DFT results

crystal & case & theory & remark & Rice-Wang change in the work of separation per solute atom (negative if embrittling) (solute on the Si3N4 fracture surface) [eV] \\
\hline
B substituting for Si at the coincidence interface of tetragonal MoSi2(110) with β-Si3N4(0001) & 1 solute per 0.53 nm², 3:1 surface unit cell match, twist angle 29.9°, Si3N4 strain 3.1% and 2.8% & PBEsol & the same calculation in r2SCAN missed its lab check; an idealized interface, with no sites tried inside the Si3N4; the fracture surfaces are metastable; includes a transfer of charge that parted faces wouldn't have & 1.55 \\